crystal & symmetry & system & method & result \\
\hline
tetragonal AgInGa$_2$ & P4/mmm & - & MS1 & density of electronic states g(E) within roughly 0.4 eV on either side of the Fermi level 0.350 states/eV per atom \\
orthorhombic RhPtPdSn & Pmmm & neutral Sn antisite on the Rh site, 32-atom cell & r2SCAN & density of electronic states g(E) within roughly 0.4 eV on either side of the Fermi level 0.548 states/eV per atom \\
NpSi2 & C2/c & Ca substituting for Np, 1 in 8 & optPBE-vdW & density of electronic states g(E) within roughly 0.4 eV on either side of the Fermi level 1.570 states/eV per atom; spin polarization near the Fermi level 8.28 %; total spin magnetic moment of the cell 3.918 μ_B; maximum local spin moment 3.575 μ_B \\
PtNi6AgAl8 & Cmmm & neutral Ag-on-Ni antisite (site 3 of 3), 32-atom cell & PBEsol & density of electronic states g(E) within roughly 0.4 eV on either side of the Fermi level 0.347 states/eV per atom \\
monoclinic ordered Ta$_{0.5}$Nb$_{1.5}$CoSi$_2$ & C2 & - & r2SCAN & density of electronic states g(E) within roughly 0.4 eV on either side of the Fermi level 0.578 states/eV per atom; G$_{Hill}$ 141.0 GPa; VRH Young's modulus 350.3 GPa; mixing energy relative to Nb$_2$CoSi$_2$ and Ta$_2$CoSi$_2$ in the Immm structure -0.826 meV per atom; Poisson's ratio from the Hill-averaged bulk and shear moduli 0.242; v$_L$ (polycrystal) 7.111 km s⁻¹ \\
monoclinic Cu$_2$GeSe$_3$ & Cm & - & LDA & density of electronic states g(E) within roughly 0.4 eV on either side of the Fermi level 0.206 states/eV per atom \\
orthorhombic Hf$_3$AlP & Cmcm & - & r2SCAN+SOC & density of electronic states g(E) within roughly 0.4 eV on either side of the Fermi level 0.600 states/eV per atom \\
cubic ordered Sr$_{0.125}$Ca$_{0.875}$ & Fm$\bar{3}$m & substitutional K on the Sr site, 1 in 4 & HSE06 & density of electronic states g(E) within roughly 0.4 eV on either side of the Fermi level 0.925 states/eV per atom \\
Ba2Ag4InSn3 & P-4m2 & neutral In-on-Ba antisite, 30-atom cell & optB88-vdW & density of electronic states g(E) within roughly 0.4 eV on either side of the Fermi level 0.495 states/eV per atom \\
SrY2Sn9 & P4/mmm & In substituting for Sn (site 1 of 4), 1 in 18 & rev-vdW-DF2 & density of electronic states g(E) within roughly 0.4 eV on either side of the Fermi level 0.460 states/eV per atom \\
tetragonal Pd$_2$CuSn & P4/mmm & neutral Sn vacancy, 32-atom cell & r2SCAN & density of electronic states g(E) within roughly 0.4 eV on either side of the Fermi level 0.378 states/eV per atom \\
triclinic TaW$_3$S$_5$Se$_3$ & P1 & neutral Se vacancy (site 1 of 3), 24-atom cell & HISS & density of electronic states g(E) within roughly 0.4 eV on either side of the Fermi level 0.184 states/eV per atom \\